ScBi2FeO6 in R3, #146 (-1% biaxial strain in the (0001) plane) was studied in GGA-PBEsol (remark: not the ground state), where its maximum local spin moment equals 3.677 Bohr magnetons, its strain energy Es equals 2.401 meV per atom and its direction-averaged in-plane stress σip (positive for tension) equals -2.981 GPa. Within GGA-PBE, Ga4C in R-3m (+0.5% biaxial strain in the (0001) plane) is found to have an atomic volume of 20.0 Å³/atom. MgZnW2O8 in P2, #3 (+0.5% uniaxial strain along [001]) was studied in GGA-PBEsol (remark: doubtful), where its mh* (harmonic average over directions) equals 2.333 m_e. Within GGA-PBEsol, MgAg6Cl8 in Fm-3m (+1.6% biaxial strain in the (110) plane, other dimensions held) is found to have a strain energy Es of 2.980 meV per atom and a direction-averaged in-plane stress σip (positive for tension) of 1.439 GPa.